Crystal	System	Functional	Remark	Result
Ce in place of Zr at the 180° domain wall on (010) in polar orthorhombic (Pca21) ZrO2	with the tetragonal pattern kept and the polar layers in register, charge 0, defect at (0, 0, 0) of the non-polar parent's cell, one defect per 54 Å² of wall	r2SCAN on r2SCAN+rVV10 geometries	not checked against measurements	trapping energy of the defect at the domain wall, positive if attractive 0.246 eV; magnitude of the energy change of the defect from one domain to the other 0.003 eV
substitutional hafnium at the Zr site in the 180° polarization domain wall lying on (010) in Pca2_1 ZrO₂	Pbca-like wall, tetragonal mode reversed, polar layers in registry, charge state 0, defect at (0, 0, 0) in the nonpolar parent cell, one defect per 54 Å² of wall	LDA on r2SCAN+rVV10 geometries	not checked against measurements	trapping energy of the defect at the domain wall, positive if attractive 0.005 eV; magnitude of the energy change of the defect from one domain to the other 0.000 eV
substitutional silicon at the Hf site in the 180° polarization domain wall lying on (010) in Pca2_1 Hf₀.₅Zr₀.₅O₂	with the tetragonal pattern kept and the polar layers in register, cations ordered in planes that alternate along c, at +1% biaxial strain across the polar axis, charge 0, defect at (0, 0, 0) of the non-polar parent's cell, one defect per 53 Å² of wall	HSE06 on r2SCAN+rVV10 geometries	not checked against measurements; the defect partly reverses its neighbours; the wall slides freely from some places	trapping energy of the defect at the domain wall, positive if attractive 0.695 eV
nitrogen vacancy located in the (213̄0) 180° domain wall of wurtzite-structure GaN	an IDB* broken by a kink at every 2.5 cells, which steps forward by shifting these kinks along, carrying one defect of charge +3 on every 87 Å² of wall	HSE06 on r2SCAN+rVV10 geometries	not checked against measurements; one structure has almost no gap; an electronic state is unsure; uncorrected for its images' field, which can attract the wall	trapping energy of the defect at the domain wall, positive if attractive 0.437 eV; magnitude of the energy change of the defect from one domain to the other 0.001 eV